{"compound": "reaction H2O* + O* → 2 OH* on Al/Rh-terminated RhAl(110) precovered with 6.9 Al(CH3) per nm²", "system": "slab cell with a surface area of 1.01 nm²", "method": "optB88-vdW//rev-vdW-DF2", "remark": "the same calculation in rev-vdW-DF2 missed its lab check on clean surfaces' barriers; the surface itself rearranges; the layer rearranges into a higher form than its reference, and a lower one may exist; it binds differently on the clean surface", "coverage-induced shift of the transition-state energy from its clean-surface value, both relative to the gas phase [eV]": 1.80}